First-principles data

HISS run on substitutional chlorine impurity (Cl_O) in amorphous InGaZnO4 prepared by melt quenching at 270 K/ps (remark: a learned potential made the glass; not checked against measurements; the sites that gave a value needn't be typical) finished: O vacancy filling energy standard deviation across sites (½Cl2 as the source, initial charge 0, final charge +1, Fermi energy at the CBM) = 0.63 eV, O vacancy filling energy standard deviation across sites (½Cl2 as the source, initial charge +2, final charge +1, Fermi energy at the CBM) = 1.15 eV